compound & case & functional & result \\
\hline
α-cristobalite SiO2(101) slab with 4.9 single Si–OH groups per square nanometer of surface & reaction O-BH2* + H2O → O-BH(OH)* + H2 (co-reactant's ligand exchange; following O-H* + BH3 → O-BH2* + H2; the grafted B is bonded to one O of the surface), in-plane supercell area of 1.63 nm² & r2SCAN+rVV10 & energy of the slab's highest occupied state with respect to vacuum prior to reaction -7.74 eV; position of the initial slab's lowest empty electronic state relative to E_vac -1.61 eV; surface-normal dipole of the simulation cell at the TS minus that of the surface before reaction (positive outwards) 0.25 e Å \\
β-Si3N4(0001) functionalized with 6.0 NH2 and 6.0 NH per square nanometer & reaction Ga-N-H* + TaCl5 → Ga-N-TaCl4* + HCl (next cycle's ligand exchange; following N-H* + GaMe3 → N-GaMe2* + CH4 and then N-GaMe2* + NH3 → N-GaMe(NH2)* + CH4 and then N-GaMe(NH2)* + NH3 → N-Ga(NH2)2* + CH4; the grafted Ga is bonded to one N and one NH2 of the surface), in-plane supercell area of 1.50 nm² & r2SCAN+rVV10 & energy of the slab's highest occupied state with respect to vacuum prior to reaction -4.49 eV; position of the initial slab's lowest empty electronic state relative to E_vac -0.75 eV; post-reaction HOMO level of the slab relative to E_vac (any gaseous by-product removed) -6.23 eV; slab LUMO energy relative to vacuum after the reaction step (any gaseous product removed) -3.83 eV \\